The (21-1) face of Ti4TaOs in C2/m was studied in DFT (r2SCAN), where its surface energy σ equals 2.38 J m⁻².
Within DFT (r2SCAN), the (001) face of HoFe2Si2 in I4/mmm is found to have a surface energy σ of 2.04 J m⁻².
The (20-23) face of Ta5N6 in P63/mcm was studied in DFT (r2SCAN), where its surface energy σ equals 2.31 J m⁻².
The (001) face of NdNiSiN in P4/nmm (spin polarisation off) was studied in DFT (PBEsol), where its surface energy σ equals 1.23 J m⁻².
The (321) face of Fe5Ge2B in I4/mcm was studied in DFT (r2SCAN), where its surface energy σ equals 1.34 J m⁻².
The (011) face of Ba5Bi3O11 in Amm2 was studied in r²SCAN+rVV10 (remark: perhaps lowered by a distortion), where its surface energy σ equals 0.53 J m⁻².
Within DFT (r2SCAN), the (11-20) face of MgHgSeS in P3m1 is found to have a surface energy σ of 0.31 J m⁻².
The (301) face of Ga4S in I4/m was studied in r²SCAN+rVV10 (remark: perhaps lowered by a distortion), where its surface energy σ equals 0.10 J m⁻².
Within r²SCAN+rVV10, the (10-12) surface of NbBe2 in P63/mmc is found to have a surface energy σ of 2.95 J m⁻².
The (150) face of Hf2CuGe4 in Cmcm was studied in DFT (r2SCAN), where its surface energy σ equals 1.54 J m⁻².
The (081) face of Ta4NbB6 in Cmmm was studied in DFT (r2SCAN), where its surface energy σ equals 3.21 J m⁻².
The (10-11) face of Li7In2 in P-3m1 was studied in DFT (r2SCAN), where its surface energy σ equals 0.62 J m⁻².
The (100) face of Cd4OSe3 in P-43m was studied in DFT (r2SCAN), where its surface energy σ equals 0.47 J m⁻².
The (100) surface of Ag2CrO4 in Pnma (no spin) was studied in r²SCAN+rVV10, where its surface energy σ equals 0.65 J m⁻².
The (10-11) face of YCo3 in R-3m was studied in DFT (r2SCAN), where its surface energy σ equals 1.60 J m⁻².
Within DFT (r2SCAN), the (001) face of CaMg3O4 in Imm2 is found to have a surface energy σ of 1.01 J m⁻².
Within DFT (PBEsol), the (010) face of YGe3 in Cmcm is found to have a surface energy σ of 1.06 J m⁻².
The (0001) face of hafnium indium carbide MAX phase in P63/mmc was studied in DFT (r2SCAN), where its surface energy σ equals 1.85 J m⁻².
Within DFT (r2SCAN), the (210) face of lacunar spinel GaTa4Se8 is found to have a surface energy σ of 0.50 J m⁻².
The (112) face of SrHgBr4 in I41/a was studied in DFT (r2SCAN), where its surface energy σ equals 0.19 J m⁻².
Within DFT (r2SCAN), the (021) face of KBa3Bi4O12 in Pmm2 is found to have a surface energy σ of 0.69 J m⁻².
The (001) face of Zr2Ag3 in P4/nmm was studied in DFT (r2SCAN), where its surface energy σ equals 1.44 J m⁻².
The (110) face of K3Pd2O4 in Cmcm was studied in DFT (r2SCAN), where its surface energy σ equals 0.42 J m⁻².
The (110) face of Y3AlS6 in Cmc21 was studied in r²SCAN+rVV10, where its surface energy σ equals 0.77 J m⁻².
The (112) face of Sc8RuAg2 in C2/m was studied in DFT (r2SCAN), where its surface energy σ equals 1.23 J m⁻².
The (211) face of indium(II) sulfide in I4/mmm was studied in DFT (r2SCAN), where its surface energy σ equals 0.28 J m⁻².
The (210) face of holmium orthoaluminate in Pm-3m was studied in DFT (r2SCAN) (remark: perhaps lowered by a distortion), where its surface energy σ equals 1.50 J m⁻².
Within DFT (r2SCAN), the (100) face of In4GeSe4 in Pa-3 is found to have a surface energy σ of 0.51 J m⁻².
Within DFT (r2SCAN), the (110) face of K2Zn3O4 in C2/c (remark: may be polar) is found to have a surface energy σ of 0.94 J m⁻².
Within r²SCAN+rVV10, the (20-1) face of Ca4Al2Si2O11 in C2 is found to have a surface energy σ of 1.22 J m⁻².
The (11-1) surface of La2Rh2Sn in C2/c was studied in DFT (r2SCAN), where its surface energy σ equals 1.02 J m⁻².
Within DFT (r2SCAN), the (111) face of cadmium(II) sulfate in Cmcm is found to have a surface energy σ of 0.54 J m⁻².